First-principles data

Task: estimate the DFT-r2SCAN result for a dilute Ti solute in Sc2Hf3N4 [P-3m1].
Answer: solution energy of Ti -0.01 eV, dissolution energy of titanium at saturation 0.28 eV and misfit volume of Ti -4.2 Å³